Computed values

Task: estimate the DFT-LDA result for a (001)-oriented ZrKF5 surface in Immm, no. 71 (9.1 Å thin film) (remark: doubtful: it includes the strain energy of another functional's geometry).
Answer: surface energy 0.2 J/m2